{"formula": "a-InGaZnO₄ (low density, 5.53 g/cc)", "case": "O atom (bonded to 1 In and 2 Ga; 3.03 Å from the defect) at an O vacancy (charge 0; the missing O was bonded to 2 In and 2 Zn; nearest metals In at 1.6 Å, In at 1.9 Å, Zn at 2.4 Å, Zn at 3.1 Å and Ga at 3.6 Å)", "xc": "HSE06 on r²SCAN geometries", "remark": "such values missed their lab check; a learned potential made the glass", "¹⁷O C_Q [MHz]": 6.21}
{"formula": "α-quartz SiO₂", "sg": "P3₂21, trigonal", "case": "Mg_Si–Hᵢ pair, charge 0, spin 1/2, about C1 symmetry, nucleus: H with 1 O at 0.97 Å, part of the defect, 2.61 Å from the atom with the most spin", "xc": "r²SCAN on HSE06 geometries", "¹H isotropic hyperfine coupling constant [MHz]": 0.07, "¹H anisotropic hyperfine constant b (A∥ = a + 2b) [MHz]": 2.07, "site spin magnetisation (Voronoi-cell integration) [electrons]": -0.001}
{"formula": "amorphous oxide of In and Ga in the atomic ratio 1:2", "case": "O atom (bonded to 2 In and 1 Ga; to 2 In and 2 Ga without the defect; 3.16 Å from the defect) at an O vacancy (charge 0; the missing O was bonded to 4 Ga; nearest metals Ga at 1.8 Å, Ga at 2.1 Å, Ga at 2.3 Å, Ga at 2.3 Å and Ga at 3.2 Å)", "xc": "LAK on r²SCAN geometries", "remark": "such values missed their lab check; a learned potential made the glass", "¹⁷O C_Q [MHz]": -1.85}
{"formula": "hydroxylated (0001) surface of α-Al₂O₃ at a bridging OH coverage of 15.3 nm⁻²", "case": "band of the bend of OH bonded to two Al (one mode per cell) at the reacting site before the step O-HfCl3* + H2O → O-HfCl2(OH)* + HCl (earlier: HfCl4 binds at O-H and loses Cl as HCl), computational cell 1.4 nm² in area", "xc": "GGA-PBEsol", "remark": "not checked against measurements", "infrared band strength per cell for out-of-plane polarisation [km/mol]": 15}
{"formula": "CH₃O adlayer on the Al-terminated Al₃Ti(110) surface", "case": "slab area 1.4 × 10⁻¹⁴ cm² per cell", "xc": "RPBE//rev-vdW-DF2", "remark": "not checked against measurements", "ΔEf per adsorbate at θ = 0.7 nm⁻² (ref. CH₄(g), H₂O(g), H₂(g)) [eV]": 0.37, "ΔEf per adsorbate at θ = 2.9 nm⁻² (ref. CH₄(g), H₂O(g), H₂(g)) [eV]": 0.39, "ΔEf per adsorbate at θ = 4.3 nm⁻² (ref. CH₄(g), H₂O(g), H₂(g)) [eV]": 0.43, "ΔEf per adsorbate at θ = 5.7 nm⁻² (ref. CH₄(g), H₂O(g), H₂(g)) [eV]": 0.53, "ΔEf per adsorbate at θ = 7.1 nm⁻² (ref. CH₄(g), H₂O(g), H₂(g)) [eV]": 0.55}
{"formula": "*MoO₂Cl₂ → *MoOCl₂ + *O on Mo(321) predosed with oxygen to 10.8 atoms nm⁻²", "case": "slab area 1.11 × 10⁻¹⁴ cm² per cell", "xc": "harmonic transition-state theory on optB88-vdW//rev-vdW-DF2", "remark": "the same calculation in rev-vdW-DF2 missed its lab check on clean surfaces' barriers; the barrier may be far too high, as the path may not begin at the reactant's lowest pose; the saddle has no imaginary mode on a rigid slab; the layer rearranges into a higher form than its reference, and a lower one may exist; an earlier saddle may be higher; may be too fast, as any rise to the separated fragments isn't counted", "log10 of the unblocked reaction probability per gas-surface encounter at 300 °C (no blocking by the layer)": 0.0}
{"formula": "CaNi₂P₂", "sg": "I4/mmm, tetragonal", "xc": "RPBE + Boltzmann transport", "remark": "the same calculation in r2SCAN missed its lab check", "phonon-limited electrical resistivity along a at 373 K [μΩ·cm]": 25.2, "ρc(373 K), phonon-limited [μΩ·cm]": 13.1, "phonon-limited electrical resistivity at 373 K, averaged over directions [μΩ·cm]": 19.3}
{"formula": "monoclinic HfO2", "sg": "P21/c", "case": "interstitial Ag, net spin 0 μB at charge +3 and 1 μB at charge +2", "xc": "HSE06", "remark": "such energies were too low in their lab check", "vertical photoluminescence energy for electron capture at charge +3 [eV]": 3.43, "vertical photoionization energy for electron emission from charge state +2 [eV]": 5.68}
{"formula": "pristine GaAs (110) facet", "case": "N atom (bonded to 2 C, and to Ga of the surface) of intact adsorbed pyridine, areal coverage of 0.74 per square nanometer", "xc": "r²SCAN on r²SCAN+rVV10 geometries", "atoms-in-molecules (AIM) charge on N in the ground state [e]": -1.38}
{"formula": "zinc-blende InP", "sg": "F-43m", "case": "Co on In's site, charge -1, 3 unpaired electrons", "xc": "PBEsol (partly with r²SCAN force constants) + T-matrix", "remark": "not checked against measurements; the defect's scattering is probably a little low; a weak resonance can come from the cell's size; leaves out scattering by the defect's spin or reorientation", "phonon-scattering resonance frequency f_res [THz]": 2.8}
{"formula": "Si–N bond cleavage by F⁻ in the silicon nitride cluster model Si(NH₂)(OH)₂-NHSiH₃ in aqueous solution", "case": "with 3 extra explicit water molecules and 1 M etchant, via an associative route other than the lowest route identified", "xc": "LC-ωPBE-D3(BJ)/SMD//B3LYP-D4", "remark": "this method missed its lab check; ωB97M-V's Si-N barriers are far below those from measured etch rates", "ΔG‡(25 °C, largest rise from reactants or any earlier minimum) [kJ mol⁻¹]": 77.2}
{"formula": "reaction 1/2 [IrCl3]2(g) + 1/2 Si2H6(g) → IrSi(s) + 3 HCl(g)", "xc": "ωB97M(2) with measured sublimation enthalpies and rev-vdW-DF2's formation energy of the solid", "remark": "the same calculation in ωB97M-V missed its lab check", "ΔH_298K for the reaction [eV]": -3.54}